Computed values

Mo(C6H6)(CO)(a) → Mo(C6H6)(a) + CO(a) on the molybdenum (110) surface | harmonic transition-state theory on rev-vdW-DF2 (remark: this method missed its lab check on barriers; an earlier saddle may be higher) | 300 °C reverse rate constant per site at unit coverages, log10(k/s⁻¹): 12.1